Simulation summary

Crystal  Space group  Case  Method  Remark  Result
monoclinic ordered Ta$_{0.25}$Nb$_{0.75}$P  C2, #5  -  PET-MAD-S 1.6 (machine-learned potential)  -  E$_{f}$ -1.08 eV atom⁻¹
beta-InSe  -  ultrathin sheet, 1L  r2SCAN+D3(BJ)-ATM  -  E$_{f}$ -0.62 eV atom⁻¹
trigonal AlAsGaN (11$\bar{2}$0) surface  P3m1, #156  7.2 Å slab  r²SCAN  -  calculated band gap E$_{g}$ 0.87 eV
orthorhombic ordered W$_{0.5}$Mo$_{0.5}$  Ama2, #40  -  GGA-PBE  -  cell volume per atom 16.3 A^3/atom
cubic Ga$_{7}$Pt$_{3}$  Im$\bar{3}$m, #229  neutral Pt$_{\mathrm{i}}$, supercell size: 40 atoms, chemical potential limit: Pt-rich  PET-OMAD-S (machine-learned potential)  -  E$_{form}$ 0.62 eV
trigonal Te  P3121  Sb substituting for Te, 5.56% Sb  PBE+D3(BJ)  -  unit cell dimension a 4.366 Å; cell length c 5.806 Å; average distance from the dopant site to its 2 nearest neighbors 2.931 Å; relative change in volume per atom -0.365 %
hexagonal AlAs$_{3}$B$_{3}$Ga$_{2}$N$_{3}$  P$\bar{6}$2m, #189  -  MACE-MPA-0+D3(BJ) (machine-learned potential)  -  E$_{f}$ 0.00 eV atom⁻¹
orthorhombic MoN$_{2}$Nb  Pmm2, #25  W$_{\mathrm{Nb}}$, 1-in-8 replacement  r²SCAN  -  unit cell dimension a 2.857 Å; lattice parameter b 2.900 Å; cell length c 5.025 Å; average distance from the dopant site to its 6 nearest neighbors 2.173 Å; relative change in volume per atom -0.389 %
omega-phase Zr  -  -  GGA-PBE  -  DOS within ~0.4 eV of E$_{F}$ 1.036 states/eV per atom
cubic CaO$_{4}$S (110) surface  F$\bar{4}$3m, #216  6.0 Å slab  HSE06@PBE  -  IP 8.80 eV
monoclinic CdH$_{4}$O$_{4}$Zn  P2/m, #10  ultrathin sheet, 2 ML  r2SCAN+D3(BJ)  -  cleavage energy E$_{cl}$ 0.62 J/m²
monoclinic SSe$_{2}$Te$_{2}$Zn$_{5}$  Cm, #8  -  LDA  -  CBM effective mass 0.07 m_0
cubic ordered Al$_{0.75}$In$_{0.25}$Sb  Pm$\bar{3}$m, #221  -  GGA-PBEsol  -  cell volume per atom 24.3 A^3/atom
rhombohedral AlSSeTl (11$\bar{2}$0) surface  R3m, #160  5.5 Å slab  GGA-PBEsol  -  nearest-neighbor distance averaged over all atoms 2.481 Å; slab thickness between the outermost nuclei 5.470 Å; minimum interatomic distance 2.262 Å
2H-Au (0001) surface  -  12.2 Å slab  LDA  -  DOS within ~0.2 eV of E$_{F}$ 0.324 states/eV per atom
hexagonal Ga$_{2}$Y (11$\bar{2}$0) surface  P6/mmm, #191  4.2 Å slab  GGA-PBE  -  nearest-neighbor distance averaged over all atoms 2.778 Å; slab thickness between the outermost nuclei 2.415 Å; minimum interatomic distance 2.623 Å
orthorhombic ordered In$_{0.2}$Ga$_{0.8}$As (100) surface  Imm2, #44  6.2 Å slab  WC  -  electron affinity χ 4.66 eV
rhombohedral ordered ZnSe$_{0.2}$Te$_{0.8}$ (11$\bar{2}$0) surface  R3m, #160  6.4 Å slab  r²SCAN  -  calculated lowest direct band-gap energy E$_{dir}$ 2.254 eV
tetragonal Si$_{2}$W (110) surface  -  11.3 Å slab  GGA-PBEsol  -  specific surface energy 2.56 J/m²
B33 HfNi  -  -  LDA  -  DOS within ~0.2 eV of E$_{F}$ 0.634 states/eV per atom; average v$_{F}$ 3.417 10⁵ m/s
cubic O$_{4}$Sn$_{3}$Zn  Pm$\bar{3}$m, #221  -  RPBE  -  cell volume per atom 16.0 A^3/atom
rhombohedral FePd (11$\bar{2}$0) surface  R$\bar{3}$m, #166  5.3 Å slab  LDA  -  net magnetization 1.64 Bohr magnetons per atom
2H-Te$_{2}$W  P6$_{3}$/mmc, #194  ultrathin sheet, 3 ML  LDA  -  IP 4.79 eV
Pd6Si2Ge  P-6  -  PET-OMat-S (machine-learned potential)  -  polycrystalline shear modulus in the Voigt-Reuss-Hill approximation 49.21 GPa; Young's modulus (Voigt–Reuss–Hill average) 134.3 GPa; highest Gamma-point phonon wavenumber of the calculated cell 347.2 cm⁻¹; Pd$_{2}$Ge–Pd$_{2}$Si mixing energy (P$\bar{6}$2m endmembers as reference) -13.43 meV/atom
monoclinic AlN$_{3}$Sc$_{2}$ (010) surface  C2/c, #15  13.9 Å slab  PET-OMat-S (machine-learned potential)  -  specific surface energy 2.41 J/m²
orthorhombic ordered Ga$_{0.8}$Al$_{0.2}$Sb  Imm2, #44  -  GGA-PBEsol  doubtful: the gap is so narrow that the bands may be inverted  harmonic mean of the directional hole effective masses 0.046 m_0
rhombohedral In$_{5}$N$_{6}$Sc  R3, #146  S$_{\mathrm{N}}$ (site 3 of 4), 1-in-12 replacement  r²SCAN  -  unit cell dimension a 6.242 Å; cell length c 17.29 Å; average distance from the dopant site to its 4 nearest neighbors 2.545 Å; relative change in volume per atom 4.905 %
orthorhombic ordered Sn$_{0.5}$Si$_{0.5}$O$_{2}$ (110) surface  C222$_{1}$, #20  15.3 Å slab  PBE+D3  -  IP 8.52 eV
orthorhombic AlGaMgO$_{4}$  Imma, #74  neutral Al$_{\mathrm{Mg}}$, 28-atom cell, μ$_{i}$ = μ$_{i}$(pure element)  PBE+D3  doubtful: it includes the strain energy of another functional's geometry  E$_{form}$ 2.12 eV
beta-MoSi$_{2}$ (0001) surface  P6$_{2}$22, #180  8.8 Å slab  GGA-PBEsol  -  nearest-neighbor distance averaged over all atoms 2.486 Å; slab thickness between the outermost nuclei 6.634 Å; minimum interatomic distance 2.437 Å
monoclinic CuPt (100) surface  C2/m, #12  6.6 Å slab  PET-MAD-S 1.6 (machine-learned potential)  -  specific surface energy 1.99 J/m²
Ge2SiN4  Imma  Sb substituting for Ge (6-fold site), 1 in 8  PBE+D3  -  calculated largest energy gap near the Fermi level 2.032 eV; calculated energy gap between occupied and unoccupied states 0.000 eV